## La6 P3 S2 Te1 [C2/m]
r²SCAN+rVV10 results
permittivity at 633 nm (ε1): 4.9
permittivity at 633 nm (ε2): 0.99